| formula | space group | case | theory | E_vac − EF [eV] |
|---|---|---|---|---|
| NiPd2Te6(10-10) | P-31m, No. 162 | film 17.9 angstroms in thickness | DFT-PBEsol | 4.72 |